DFT results

We ran r2SCAN on the (010) surface of Nb2WMo2 (Cmcm) (remark: on (010), with the saddle 0.37 eV below the gas) and found that its activation barrier E<sub>a</sub> for dissociative adsorption of H<sub>2</sub>O(g) calculated with the r2SCAN functional is 0.00 eV.
When a (0 0 1) slab of barium gold aluminum germanide (BaAuAl<sub>2</sub>Ge) (I4mm) is calculated with r2SCAN (remark: on the first side of (001), with the saddle 0.31 eV below the gas), the activation barrier E<sub>a</sub> for dissociative adsorption of H<sub>2</sub>O(g) calculated with the r2SCAN functional is 0.00 eV.
When Hf<sub>5</sub>Ge<sub>2</sub>Si<sub>2</sub> (0 1 0) (Pnma) is calculated with r2SCAN (remark: on (010), with the saddle 0.90 eV below the gas), the activation barrier E<sub>a</sub> for dissociative adsorption of H<sub>2</sub>O(g) calculated with the r2SCAN functional is 0.00 eV.
When a (1 1 2) slab of hafnium copper germanide (HfCuGe<sub>2</sub>) (P4/nmm) is calculated with r2SCAN (remark: on (112), with the saddle 0.65 eV below the gas), the activation barrier E<sub>a</sub> for dissociative adsorption of H<sub>2</sub>O(g) calculated with the r2SCAN functional is 0.00 eV.
When a (3 1 -1) slab of scandium titanium nitride (Sc<sub>2</sub>Ti<sub>2</sub>N<sub>3</sub>) (C2/m) is calculated with the study of a molecule's splitting in DFT (r²SCAN, on a path from the gas that only a learned potential relaxed) (remark: on (31−1)), the activation barrier E<sub>a</sub> for dissociative adsorption of H<sub>2</sub>O(g) calculated with the r2SCAN functional is 0.00 eV.
We ran r2SCAN on a (1 0 0) slab of La-Pt-In compound La<sub>3</sub>Pt<sub>4</sub>In<sub>7</sub> (C2/m) (remark: on (100), with the saddle 0.69 eV below the gas) and found that its activation barrier E<sub>a</sub> for dissociative adsorption of H<sub>2</sub>O(g) calculated with the r2SCAN functional is 0.00 eV.
When a (1 1 1) slab of Dy-Tl compound DyTl<sub>3</sub> (Pm-3m) is calculated with r2SCAN (remark: on (111), with the saddle 0.07 eV below the gas), the activation barrier E<sub>a</sub> for dissociative adsorption of H<sub>2</sub>O(g) calculated with the r2SCAN functional is 0.00 eV.
When a (1 0 3) slab of barium gold gallium germanide (BaAuGa<sub>2</sub>Ge) (I4mm) is calculated with r2SCAN (remark: on the GaGe side of (103), with the saddle 0.26 eV below the gas), the activation barrier E<sub>a</sub> for dissociative adsorption of H<sub>2</sub>O(g) calculated with the r2SCAN functional is 0.00 eV.